PBE bands matched to HSE06, with golden-rule ionisation and PBE phonon scattering in an energy-diffusion equation predicts that a 0.5-micron InP layer with 1E16/cm³ doping has a field giving 10⁴ impact ionizations per hole per centimeter of 0.392 MV/cm.